Calculated properties

Formula, Symmetry, System, Method, Remark, "Adsorption energy per H atom relative to ½ H2 (negative = bound, no ZPE) [eV]"
PtAl, P213, "free-standing 0.73 nm thick (100) film, 6 atomic layers, both faces Al/Pt-terminated and cut 0.92 Å above the next Al/Pt layer, with 4.2 H atoms/nm² adsorbed in an ordered layer on the top face", RPBE on rescaled r2SCAN geometries, not checked against measurements, -0.10